Computed values

At the PBEsol level, trigonal MgGeN2 (magnesium germanium nitride) (P3m1) (+1.6% biaxial strain in the (0001) plane) shows a unit-cell edge length a of 3.260 angstrom, a unit cell dimension c of 5.327 angstrom, a density of 4.231 g/cc, a nearest-neighbor distance averaged over all atoms of 1.887 angstrom, a min. Mg–1NN distance of 2.004 angstrom and a longest Mg bond length in the first coordination shell of 2.149 angstrom. Experiment gives unstrained MgGeN2 (Pna21) a density of 4.41 g/cm³ (X-ray density, X-ray powder diffraction).
At the r2SCAN+rVV10 level, cubic Cs3YbF6 (cesium ytterbium fluoride) (Fm-3m) shows a computed band gap of 0.0 eV.
According to HSE06@PBE, a sheet of Bi4SeTe5 (+3.6% uniaxial strain in its plane, at right angles to a shortest lattice vector) has an E_vac − E_CBM of 4.6 eV.
At the HSE06@PBE level, monoclinic ZnSnO2 (zinc tin oxide) (P2_1/m) shows a computed band gap of 1.7 eV.